DFT results

With r2SCAN+U, we obtain for rhombohedral BaFe3(CO3)4 (No. 146) a conduction-band effective mass parallel to the ab plane of 9.6 m0 and an electron effective mass me* along the c direction of 14 m0.
With DFT (r2SCAN), we obtain for monoclinic AgAuS2 (No. 14) a conduction-band effective mass at 10° from the c axis of 0.22 m0, a me* at 10° from the (100) plane normal of 0.87 m0 and an electron effective mass me* along the b direction of 1.8 m0.
With r2SCAN+rVV10, we obtain for monoclinic ordered Rb1.5K0.5CuP (No. 6) an electron effective mass me* along the b direction of 0.27 m0, an electron effective mass me* at 6° from a of 0.62 m0 and an electron m* at 6° relative to the a–b plane normal of 0.71 m0.
With r2SCAN+rVV10, we obtain for C13H14ClN3O2 (P21) an electron effective mass me* along the b direction of 4.1 m0, an electron m* at 9° relative to the a–b plane normal of 7.9 m0 and an electron effective mass me* at 9° from a of 30 m0.
Calculations on BaBi2O6 (Fddd) with DFT (r2SCAN) yield an electron effective mass me* along the c direction of 0.46 m0, an electron m* (∥ a) of 0.50 m0 and an electron effective mass me* along the b direction of 0.51 m0.
With r2SCAN+rVV10, we obtain for monoclinic KInP2S7 (No. 5) a me* (8° from [101]) of 1.4 m0, an electron effective mass me* along the b direction of 1.6 m0 and a conduction-band effective mass at 22° from the c axis of 6.8 m0.
Calculations on NH4Li(H2PO4)2 (P21/c) with r2SCAN+rVV10 yield an electron effective mass me* along the b direction of 0.51 m0 and an effective mass of electrons in the plane perpendicular to that direction of 0.53 m0.
Calculations on monoclinic TlOsBr6 (No. 15) with r2SCAN+rVV10 yield a conduction-band effective mass at 4° from the c axis of 1.9 m0, an electron effective mass me* along the b direction of 3.0 m0 and a me* at 4° from the (100) plane normal of 17 m0.
With DFT (r2SCAN), we obtain for monoclinic CsYSiO4 (No. 11) an electron effective mass me* along the b direction of 0.48 m0, an electron effective mass me* at 6° from a of 0.52 m0 and an electron m* at 6° relative to the a–b plane normal of 0.61 m0.
With DFT (r2SCAN), we obtain for Ba2WO5 (Pnma) an electron effective mass me* along the b direction of 0.57 m0, an electron m* (∥ a) of 6.9 m0 and an electron effective mass me* along the c direction of 25 m0.
With r2SCAN+rVV10, we obtain for NSe2 (P1) an electron effective mass at 6° from the b axis of 0.40 m0, an electron effective mass me* at 6° from a of 0.59 m0 and an effective electron mass along c* of 41 m0.
Calculations on tetragonal Cs5AgO2Se (No. 123) with r2SCAN+rVV10 yield a conduction-band effective mass parallel to the ab plane of 1.1 m0 and an electron effective mass me* along the c direction of 1.3 m0.